| Formula | Space group | Case | Theory | Charge-state transition level (+/0) referenced to the VBM [eV] | Charge-state transition level (+/0) under the CBM [eV] |
|---|---|---|---|---|---|
| LiCuO | I4/mmm | Mg incorporated on the Cu sublattice | HSE06 | 1.84 | 0.45 |